{"formula": "In2Ga4Te5Se", "sg": "Cm, monoclinic", "case": "sheet, 2 monolayers", "xc": "rVV10", "calculated E_gap [eV]": 0.9}
{"formula": "Na4InRh3Se8", "sg": "R-3m, rhombohedral", "xc": "DFT-PBEsol", "ΔH_f [eV per atom]": -0.7}
{"formula": "YVGe", "sg": "P4/nmm", "case": "(100) surface, 9.6 Å film", "xc": "r2SCAN+D3(BJ)", "remark": "doubtful", "calculated E_gap [eV]": 0.0}
{"formula": "CuIn5", "sg": "I4/mcm, tetragonal", "xc": "GAM", "remark": "doubtful: it includes the strain energy of another functional's geometry", "ΔH_f [eV per atom]": 0.1}
{"formula": "Mn2Rh3Ge(010)", "sg": "Cmmm, orthorhombic", "case": "19.2 Å thick", "xc": "DFT-PBEsol", "density of electronic states g(E) within roughly 0.2 eV on either side of the Fermi level [states/eV per atom]": 0.522, "spin polarisation near the Fermi level [%]": 46.44, "largest atomic spin magnetic moment [Bohr magnetons]": 3.945}
{"formula": "Fe2NiB", "sg": "Pnma, orthorhombic", "xc": "DFT-PBEsol", "lattice parameter along the a axis [Å]": 5.273, "length of lattice vector b [Å]": 6.503, "lattice constant c [Å]": 4.347, "density [g/cm3]": 8.074, "average nearest-neighbor distance [Å]": 2.037, "smallest interatomic separation [Å]": 2.013}
{"formula": "Hf5Si3", "sg": "P6_3/mcm, hexagonal", "case": "calcium substitutional on hafnium (15-fold site), on 1 of 20 sublattice sites", "xc": "DFT-HSE06", "ΔE_sub [eV]": 1.5}
{"formula": "PdIn4", "sg": "P4/nbm", "case": "(101) surface, 6.4 Å film", "xc": "DFT (LDA)", "vacuum work function [eV]": 4.4}
{"formula": "Pt3AgGa2", "sg": "P4/mmm, tetragonal", "xc": "PET-MAD-S 1.6 (machine-learned potential)", "lowest q = 0 optical phonon frequency ν_opt (minus sign if imaginary) [cm^-1]": 33.03}
{"formula": "Sc2NbSi2(101)", "sg": "P4/mbm, tetragonal", "case": "13.0 Å thick", "xc": "DFT-r2SCAN", "density of electronic states g(E) within roughly 0.2 eV on either side of the Fermi level [states/eV per atom]": 0.760}
{"formula": "ZrTa4C5", "sg": "I4/mmm, tetragonal", "case": "neutral vacancy on the zirconium sublattice, 50-atom supercell", "xc": "DFT-r2SCAN", "mean outward displacement of first-shell atoms from the defect site [Å]": 0.023, "largest displacement magnitude among host-lattice atoms [Å]": 0.100}
{"formula": "Cs2SnCl4Br2", "sg": "I4/mmm", "case": "neutral Cl interstitial, 36-atom cell, from the pure elements", "xc": "PET-OMat-S (machine-learned potential)", "defect formation enthalpy ΔH_f [eV]": 0.9}